Computed values

According to r2SCAN, a missing zinc atom with 2 added H near the interface of amorphous Al₂O₃ on amorphous InGaZn₄O₇ (at a depth of 2.4 Å in amorphous InGaZn₄O₇ from interface 1) (remark: one site in one model; includes a wider rearrangement of the stack; not checked against measurements) has a binding energy relative to 2 separated H interstitials 6.9 Å deep in amorphous InGaZn₄O₇ (positive for binding), with the Fermi level at the a-InGaZn₄O₇ VBM of 0.99 eV, an EB (bound if positive) relative to 2 separate interstitial H atoms at 6.9 Å in a-InGaZn₄O₇, for EF = E_midgap(a-InGaZn₄O₇) of 0.99 eV and a binding energy relative to 2 separated H interstitials 6.9 Å deep in amorphous InGaZn₄O₇ (positive for binding), with the Fermi level at the a-InGaZn₄O₇ CBM of 0.99 eV.